At the r²SCAN+rVV10 with HSE06 band edges level, a Br vacancy defect in C<sub>6</sub>H<sub>7</sub>BrO<sub>3</sub> (P2<sub>1</sub>2<sub>1</sub>2<sub>1</sub>) (equilibrated with the crystal's decomposition phases) shows a formation energy with the Fermi level at midgap of 1.65 eV.